Simulation summary

DFT (r2SCAN) gives L12 TiIr3 (Pm-3m) a calculated density of 18.16 g/cm3, an atomization energy per atom of 7.30 eV/atom and a density of states at the Fermi level of 0.67 per eV per atom.
optB86b-vdW predicts that AcCl₂F (No. 194) has a calculated density of 5.15 g/cm3 and an energy relative to competing phases of 45 meV atom⁻¹.
DFT (PBE) predicts that Rb2Au3Tl (Pmma) has a calculated density of 8.57 g/cm3, an energy relative to competing phases of -24 meV atom⁻¹, an atomization energy per atom of 2.40 eV/atom and a density of states at the Fermi level of 0.11 per eV per atom.
r2SCAN+rVV10 predicts that RhCsP (No. 194) has a calculated density of 5.65 g/cm3, an energy relative to competing phases of 308 meV atom⁻¹, an atomization energy per atom of 3.80 eV/atom and a density of states at the Fermi level of 0.83 per eV per atom.
Measurements on InS (orthorhombic, Pnnm) find a density of 5.2 g/cm³ (298 K). r2SCAN+rVV10 gives InS (No. 140) a calculated density of 4.91 g/cm3, an energy relative to competing phases of 132 meV atom⁻¹ and an atomization energy per atom of 3.44 eV/atom.
r2SCAN+rVV10 gives KRbSe (No. 62) a calculated density of 3.21 g/cm3, an energy relative to competing phases of -23 meV atom⁻¹ and an atomization energy per atom of 2.79 eV/atom.
DFT (r2SCAN) predicts that EuMg2FeH8 (P-3m1) has a calculated density of 4.01 g/cm3, an energy relative to competing phases of -8 meV atom⁻¹ and an atomization energy per atom of 2.84 eV/atom.
r2SCAN+U+rVV10 gives Bi2MnGaO6 (Cm) a calculated density of 8.25 g/cm3.
DFT (PBE) gives SnLi₇Ge (No. 65) a calculated density of 2.69 g/cm3, an energy relative to competing phases of 14 meV atom⁻¹, an atomization energy per atom of 2.37 eV/atom and a density of states at the Fermi level of 0.17 per eV per atom.
r2SCAN+rVV10 predicts that Cr₄KO₈ (No. 87) has a calculated density of 4.51 g/cm3, an energy relative to competing phases of -5 meV atom⁻¹, an atomization energy per atom of 5.30 eV/atom and a density of states at the Fermi level of 0.24 per eV per atom.
r2SCAN+U+rVV10 predicts that NbMnBr₆ (No. 148) has a calculated density of 4.76 g/cm3 and an energy relative to competing phases of 83 meV atom⁻¹.
r2SCAN+rVV10 predicts that Sn₂BF₇ (No. 37) has a calculated density of 4.32 g/cm3, an energy relative to competing phases of 30 meV atom⁻¹ and an atomization energy per atom of 4.65 eV/atom.